Calculated properties

r²SCAN gives Fe on Zn's site in zinc-blende ZnS (F-43m) a dNN(Fe–S) at q = +1 of 2.30 Å, a Fe off-site displacement, q = +1 of 0.02 Å, a dNN(Fe–S) at q = 0 of 2.34 Å, a Fe off-site displacement, q = 0 of 0.02 Å, a dNN(Fe–S) at q = -1 of 2.32 Å and a Fe off-site displacement, q = -1 of 0.01 Å.